Task: estimate the r2SCAN + Landauer transport result for the hcp Re (21-34) twin boundary (remark: this method missed its lab check; may not be converged).
Answer: areal resistance 1.11 fΩ m², mean electron reflectivity 58.6 % and areal Landauer conductance 0.5275 ×10¹⁵ S/m²

Task: estimate the harmonic transition-state theory on r2SCAN+rVV10//rev-vdW-DF2 result for the reaction Ru(Me-amd)* → Ru(CH3NC(CH3)NCH2)* + H* on Ru(0001) (Me-amd: N,N'-dimethylacetamidinate) (remark: the same calculation in rev-vdW-DF2 missed its lab check on barriers).
Answer: log10 of the rate constant of the forward reaction in s⁻¹ at 200 °C 11.2, log10 of the rate constant of the forward reaction in s⁻¹ at 300 °C 11.4, log10 of the rate constant of the forward reaction in s⁻¹ at 400 °C 11.6 and common logarithm of the rate constant of the back reaction in s⁻¹ per site, at 300 °C and unit coverages 5.4

Task: estimate the rev-vdW-DF2//r2SCAN+rVV10 result for the reaction Ru(tmm)(CO)3 → Ru(tmm)(CO)2* + CO (Ru(tmm)(CO)3 = tricarbonyl(trimethylenemethane)ruthenium) at a full inhibitor layer of acetylacetone (enol) (bound by Hacac + OH* → C5H7O2* + H2O; 2.8 per nm²) on model native oxide of Cu: Cu2O(100), bridging OH coverage 5.6 per nm² (1.43 nm² periodic slab model) (remark: not checked against measurements).
Answer: adsorbed-product state energy with respect to the isolated reactants 2.62 eV and reaction energy between isolated reactants and isolated products 2.64 eV

Task: estimate the PBEsol ΔSCF on r2SCAN+rVV10 geometries result for a Ru atom (in C5H5Ru; bonded to 5 C, and to 4 Cu of the surface) of the adsorbed product of the step RuCp2 → Ru(C5H5)* + C5H5* on clean Cu(111) (coverage = 1.14/nm2) (remark: its lab check passed, but had no case like this; its calibration, in a metal, may not carry over; the product may have lower forms; less sure for a transition metal in a compound).
Answer: Ru 3d5/2 core-level binding energy relative to E_F (calibrated against one experimental peak) 279.35 eV

Task: estimate the transition-state theory on ωB97M(2)//PBE0-D3(BJ) result for the gas-phase reaction WHF4 → WF3 + HF (remark: not checked against measurements; the saddle lies below the separated products; the products need a change of spin).
Answer: decadic logarithm of k∞ in s⁻¹ at a temperature of 200 °C -8.1, decadic logarithm of k∞ in s⁻¹ at a temperature of 300 °C -4.3 and decadic logarithm of k∞ in s⁻¹ at a temperature of 400 °C -1.6

Task: estimate the r2SCAN+rVV10 result for CoCp(CO)2 adsorbed on amorphous SiO2 with 4.1 Si-CH3 per nm² (intact molecule, surface coverage 0.69 nm^-2) (remark: one small patch, and a learned potential made the glass).
Answer: net QTAIM charge of the adsorbate 0.02 e and adsorbate-induced shift of the vacuum level -0.02 eV

Q: What does PBE0-D3(BJ) give for the gas-phase reaction Al(MeCp)(CH3)2 → Al(MeCp) + C2H6 (remark: not checked against measurements)?
A: The ΔH_rxn at 298 K is 53.3 kJ/mol and the entropy change of the reaction at 298 K and 1 bar is 122 J/(mol K).

Q: What does CCSD(T)//ωB97X-D3(BJ) give for the gas-phase dissociative electron attachment e⁻ + SiMe2(OiPr) → SiMe(OiPr) + CH3⁻ (remark: not checked against measurements)?
A: The thermodynamic threshold (T = 0 K) is 2.09 eV.

Task: estimate the r2SCAN with semicore states result for a Zn atom (bonded to 4 O at 1.97 to 1.99 Å) in amorphous InGaZnO4 generated with a cooling rate of 3 K/ps (pristine, quenched model 8) (remark: such values missed their lab check; a learned potential made the glass).
Answer: zinc-67 quadrupolar coupling C_Q -16.9 MHz

Task: estimate the harmonic transition-state theory on RPBE//rev-vdW-DF2 result for the surface reaction AlClI3_ads → AlClI2_ads + I_ads on CoAl(110), Al/Co termination (remark: the saddle is mainly another motion than the bond's breaking).
Answer: log10 of the rate constant of the forward reaction in s⁻¹ at 200 °C 11.4, log10 of the rate constant of the forward reaction in s⁻¹ at 300 °C 11.5 and log10 of the rate constant of the forward reaction in s⁻¹ at 400 °C 11.7

Q: What does HSE06 give for interstitial H near the a-SiO2/a-InGaZnO4 interface in structure model 2 (0.6 Å from interface 1 in a-InGaZnO4, bonded to 1 O for q = +1 and to 1 In + 1 Zn for q = -1) (remark: one site in one model)?
A: The net spin magnetic moment in charge state +1 is 0.00 μB, the shortest bond length of the H atom, to O, charge state +1 is 0.962 Å and the q_IAO(H), charge state +1 is 0.39 e.

Task: estimate the B2GP-PLYP-D3(BJ)//ωB97X-D3(BJ) result for dissociative electron ionisation of an isolated RhH(PF3)4 molecule giving neutral Rh(PF3)4, H⁺ and 2 outgoing electrons (remark: not checked against measurements).
Answer: thermodynamic threshold (T = 0 K) 16.78 eV

Q: What does PBE0-D3(BJ) give for gaseous SiI3OCH(CH3)2?
A: The dipole moment (magnitude) is 1.94 D, the highest occupied molecular orbital (HOMO) level is -7.50 eV, the computed HOMO/LUMO gap, ΔE(H-L) is 5.59 eV, the zero-point energy (ZPE) is 268.6 kJ/mol and the S°(298 K) is 481 J/(mol K).

Q: What does r2SCAN-D4//rev-vdW-DF2 give for the sublimation Mo2(iPr-amd)2(OAc)2(s) → Mo2(iPr-amd)2(OAc)2(g) (molecular solid crystallizing in P-1, primitive cell containing 1 formula unit) (remark: the same calculation in rev-vdW-DF2 missed its lab check on differences between like compounds)?
A: The electronic energy change on sublimation (no vibrational terms) is 157.3 kJ/mol, the heat of sublimation at 298 K (approximated as static energy − 2RT) is 152.4 kJ/mol and the ΔE_disp (D4 part of the static sublimation energy) is 108.6 kJ/mol.

Q: What does PBEsol on r2SCAN+rVV10 geometries give for a free-standing HfO2 slab (parent phase: tetragonal P42/nmc, orientation: (112), cation layers: 8) (indices based on a 3.6 × 3.6 × 5.2 Å unit cell, Cl substituted for 1 O per 36 Å² on each face, 2 Cl per O removed) (remark: not checked against measurements)?
A: The total energy of the corresponding bulk phase relative to the bulk m-phase (P21/c) is 134.8 meV per cation.

Q: What does HSE06-D3//r2SCAN+rVV10 give for dicobalt hexacarbonyl tert-butylacetylene adsorbed on β-Si3N4(0001) with 6.0 F and 6.0 NH per nm² (coverage 0.67 per nm², intact) (remark: not checked against measurements)?
A: The adsorbate binding energy E_b (more negative = stronger binding) is -0.91 eV.